According to PBE+D3(BJ), MgAu3 (P63/mmc) (remark: doubtful) has a Fermi-level density of states of 0.246 states/eV per atom.

According to DFT (PBE), MoWO4 (Cmmm) (+0.75% axial strain in the [010] direction) has a Fermi-level density of states of 0.296 states/eV per atom, a strain energy of 1.132 meV/atom and a uniaxial stress (tension positive) of 4.396 GPa.

According to DFT (PBEsol), Ga2Al2N3As (Cm) has a Fermi-level density of states of 0.074 states/eV per atom.

According to DFT (PBEsol), CaSc2NbO6 (R32) has a Fermi-level density of states of 0.487 states/eV per atom.